Compound & Space group & Case & Theory & Result \\
\hline
C16 Al₂Cu & - & under an applied pressure of 3 GPa & DFT (LDA) & density of states within about 0.2 eV of the Fermi level 0.324 states/eV per atom \\
hexagonal InAu₂Sb & P6̄m2, no. 187 & - & PET-MAD-S 1.6 (machine-learned potential) & elastic constant C44 26.51 GPa; Poisson's ratio (Hill average) 0.365; longitudinal speed of sound in a polycrystal 3.184 km/s; transverse speed of sound in a polycrystal 1.467 km/s; elastic Debye temperature 173.9 K \\